Simulation summary

r2SCAN+rVV10//rev-vdW-DF2 predicts that the reaction Mo(CO)6(g) → Mo(s) + 6 CO(g) (remark: this method missed its lab check, putting depositions too far uphill) has an electronic reaction energy of 5.26 eV, a reaction free energy with each gas at 1 bar (200 °C) of 1.50 eV, a reaction free energy with each gas at 1 bar (300 °C) of 0.79 eV and a reaction free energy with each gas at 1 bar (400 °C) of 0.09 eV.
r2SCAN+rVV10//rev-vdW-DF2 predicts that the reaction Ru(cod)(CO)3(g) + 19 H2O(g) → Ru(s) + 11 CO2(g) + 25 H2(g) (cod: 1,5-cyclooctadiene) (remark: this method missed its lab check, putting depositions too far uphill) has an electronic reaction energy of 9.92 eV, a reaction free energy with each gas at 1 bar (200 °C) of -2.80 eV, a reaction free energy with each gas at 1 bar (300 °C) of -4.52 eV and a reaction free energy with each gas at 1 bar (400 °C) of -6.31 eV.